Simulation summary

Calculations on interstitial Zn in 3C-silicon carbide (q = +2, defect density 1×10²⁰ cm⁻³, without phonon-carrier scattering) with r2SCAN + T-matrix and Boltzmann transport (remark: this method missed its lab check on dopants that give free carriers; the defect's scattering is probably a little low; may not be converged in the phonon mesh) yield a phonon thermal conductivity at 300 K with mean free paths limited to 20 nm by boundary scattering of 27.8 W/(m·K), a phonon thermal conductivity at 300 K with mean free paths limited to 100 nm by boundary scattering of 57.4 W/(m·K) and a phonon thermal conductivity at 300 K with mean free paths limited to 1000 nm by boundary scattering of 94.0 W/(m·K).
Calculations on antipolar o-HfO2 (Pbca) with 3.12% Sr cation substitution compensated by 1.56% vacancies on the O sublattice (in-plane lattice fixed to the polar phase's (111) plane at +1% biaxial strain, most stable orientation of this phase, one Hf31SrO63 special quasirandom structure) with DFT-r2SCAN (remark: not checked against measurements) yield an energy above the polar Pca2_1 film of -11.7 meV per formula unit.
With optB88-vdW//rev-vdW-DF2, we obtain for the reaction Me-amd* → CH3NC(CH3)NCH2* + H* on Al/Co-terminated CoAl(110) (Me-amd: N,N'-dimethylacetamidinate) (remark: the same calculation in rev-vdW-DF2 missed its lab check; the program warned about an electronic state) an activation energy from the adsorbed reactant of 0.48 eV.
Calculations on B-doped zinc-blende Ga0.75Sc0.25N (12.5% of cations replaced) (zero stress, one Ga30Sc12B6N48 special quasirandom structure (SQS)) with r2SCAN+rVV10 (remark: not checked against measurements) yield an E − Ewz of 42.4 meV per formula unit.
Calculations on the gas-phase ion-pair formation e⁻ + SnMe3(OCH2CF3) → SnMe2(OCH2CF3)⁺ + CH3⁻ + e⁻ with B2GP-PLYP-D3(BJ)//ωB97X-D3(BJ) (remark: not checked against measurements) yield a thermodynamic threshold (T = 0 K) of 9.48 eV.
With RPBE//rev-vdW-DF2, we obtain for CH3Cl adsorbed on the (111) facet of NiSi2 with Si as the terminating layer (remark: the same calculation in rev-vdW-DF2 missed its lab check) an adsorption energy, with more negative values meaning stronger binding of 0.11 eV and a formation energy relative to CH4(g), HCl(g) and H2(g) of 1.04 eV.
With DFT-PBEsol, we obtain for Al-substituted rutile TiO2 (16-f.u. supercell, 2 Al_Ti, 1 oxygen vacancy) (lowest arrangement found, (110) film strained 50% of the way to the lattice of RuO2, space group Cm, the ideal rutile cell's axes a ≤ b, single domain at 0 K and fixed strain) (remark: the same calculation in r2SCAN+rVV10 missed its lab check; the rutile cell can't hold a distortion that may lower it; for one orientation of the dopants; the cell is polar, so this may be a frozen ferroelectric's response; undoped rutile TiO2 comes out much too soft) a smallest eigenvalue of the static dielectric tensor of 66.7, an intermediate principal component of the diagonalized static dielectric tensor of 83.6 and a largest principal static dielectric constant of 93.8.
Calculations on cleavage of the CCl–I bond in gas-phase CClI with PBE0-D3(BJ)//ωB97X-D3(BJ) (remark: not checked against measurements) yield a BDE at 0 K of 2.01 eV.
Calculations on titanium mononitride (No. 225) with PBEsol on rescaled r2SCAN geometries (remark: not checked against measurements) yield an area-normalised bulk conductance in the ballistic limit ([10-1] direction, 300 K) of 1.27 ×10¹⁵ S/m².
With r2SCAN+rVV10, we obtain for a shorted SrRuO3(001)/PbTiO3(001)/SrRuO3(001) MFM stack (tetragonal P4mm ferroelectric, SrO electrode termination) (21 cation planes thick, ending in TiO2, cubic perovskite SrRuO3 strained to fit the film, abrupt single-domain model, planes counted from the interface that the polarization points away from) (remark: not checked against measurements) a PDOS of cation plane 13 at the Fermi level of 4.2e-07 per eV per cation, a PDOS of cation plane 14 at the Fermi level of 2e-06 per eV per cation, a PDOS of cation plane 15 at the Fermi level of 8.6e-06 per eV per cation, a PDOS of cation plane 16 at the Fermi level of 1.7e-05 per eV per cation, a PDOS of cation plane 17 at the Fermi level of 0.00032 per eV per cation and a PDOS of cation plane 18 at the Fermi level of 0.00023 per eV per cation.
Calculations on the Σ5 (310) symmetric tilt grain boundary about the [001] axis in L12 Al3Sc, with Cl substituting for Al (1.89 at/nm² of solute) with DFT-r2SCAN yield a shortest Cl-Al contact of 2.25 Å, a shortest Cl-Sc contact of 2.58 Å and a dilation normal to the GB plane relative to the clean GB of 0.11 Å.
Calculations on chlorine substituting for oxygen in amorphous indium zinc oxide with In:Zn = 1:2 (charge +1, as a chloride ion, with Cl bonded to Zn at 2.32 Å, In at 2.47 Å, In at 2.90 Å) with DFT-r2SCAN (remark: a learned potential made the glass) yield a highest defect-mode frequency in the harmonic, fixed-host approximation of 252 1/cm and a net Bader charge of that chlorine atom of -0.62 e.
With DFT-r2SCAN, we obtain for a Ga atom (neighbours O at 1.82, 1.84 and 1.86 Å; H at 1.60 Å; nearest metal Ga at 3.09 Å; 1.6 Å from the defect) at an O vacancy holding one H (charge +1; as H on metal; the missing O was bonded to 2 In and 1 Ga; nearest metals Ga at 1.8 Å, In at 2.3 Å, In at 2.4 Å, Ga at 3.3 Å and In at 3.4 Å) in low-density amorphous structure of InGaZnO4 at 5.24 grams per cubic centimetre (remark: not checked against measurements; a learned potential made the glass; without the cell's charged background, about 0.2 eV higher per unit of positive charge; with the core hole its sign may differ) an initial-state Ga 1s core-level shift (CLS) from the mean Ga binding energy in the defect-free film of 0.12 eV and a ΔEB(Ga 1s, initial state) with respect to the same site in the defect-free cell of 0.31 eV.
Calculations on gaseous IF4 (name: iodine tetrafluoride) with CCSD(T)//ωB97X-D3(BJ) (remark: not checked against measurements) yield an IE_v of 11.30 eV, an AIE of 9.47 eV, a VEA of 3.43 eV, an electron affinity E(optimized neutral) − E(optimized anion) of 4.75 eV and an anion VDE of 5.33 eV.
With scalar-relativistic LDA, we obtain for an isolated pair of neutral Sc and Mn atoms (lowest electronic state found, head-on collision, by centre-of-mass energy) (remark: not checked against measurements) a classical turning point at 1 eV of 1.426 Å, a classical turning point at 3 eV of 1.369 Å, a classical turning point at 10 eV of 1.250 Å, a classical turning point at 30 eV of 1.092 Å, a classical turning point at 100 eV of 0.878 Å and a classical turning point at 300 eV of 0.688 Å.
With harmonic transition-state theory on optB88-vdW//rev-vdW-DF2, we obtain for cyclo[CCCH2CHCHCHCH2CH]* → cyclo[CCCH2CHCHCCH2CH]* + H* on Rh(111) (remark: the same calculation in rev-vdW-DF2 missed its lab check on barriers) a log10 of the rate constant of the forward reaction in s⁻¹ at 200 °C of 6.6, a log10 of the rate constant of the forward reaction in s⁻¹ at 300 °C of 7.7, a log10 of the rate constant of the forward reaction in s⁻¹ at 400 °C of 8.5 and a log10 kb (s⁻¹ per site, unit coverages) at 300 °C of 7.2.